Calculated properties

compound  symmetry  system  theory  mean density of states in a window of roughly ±0.2 eV centred on EF [states/eV per atom]
Y4N3  R-3m  (11-20) surface, 3.5 Å film  DFT (PBEsol)  0.632
AuSnBi (11-20) surface  P3m1  10.5 Å slab  HSE06 hybrid DFT  0.326